Simulation summary

Formula; Symmetry; Case; Theory; Ionization potential [eV]
Li3AlGa2S6; C2; sheet, 1 layer; PBE+D3; 7.0
(010)-oriented ordered Sc₀.₆In₀.₄N surface; Immm; 9.1 Å thick; PBEsol; 4.1